| Compound | Method | Remark | Result |
|---|---|---|---|
| SiBrCH3 adsorbed on Si-terminated hexagonal MoSi2(10-11) | rev-vdW-DF2 | some starts fell apart, so it may be short-lived | shortest silicon-silicon bond from adsorbate to surface 2.42 angstrom; minimum adsorbate–surface Si–Mo distance 2.51 angstrom; d(C–H) in the adsorbate 1.10 angstrom; d(C–Si) in the adsorbate 1.88 angstrom; d(Si–Br) in the adsorbate 2.30 angstrom |
| SiBrCl adsorbed on Si-terminated C49-TiSi2(021) (axes a < c < b) | rev-vdW-DF2 | some starts fell apart, so it may be short-lived | shortest silicon-silicon bond from adsorbate to surface 2.39 angstrom; d(Cl–Si) in the adsorbate 2.09 angstrom; d(Si–Br) in the adsorbate 2.28 angstrom |
| Ni/Si-terminated NiSi(111) with adsorbed SiH3SiH2 | rev-vdW-DF2 | - | shortest silicon-silicon bond from adsorbate to surface 2.36 angstrom; largest Si-H bond length inside the adsorbate 1.50 angstrom; Si–Si bond distance in the adsorbate 2.35 angstrom |